Simulation summary

Q: What does r2SCAN with HSE06 band edges give for a missing strontium atom (VSr) in Sr5Ge2N6 (C2/c) (site 8f at 0.16 0.41 0.72) (remark: further charges may be stable)?
A: The emission width at 300 K (electron capture at charge -1) is 0.47 eV.

Task: estimate the HSE result for the (001) surface plane of C4H3KN2O4 (C2/c) (top layer O, then K, from the bulk band edges).
Answer: ionization energy 6.28 eV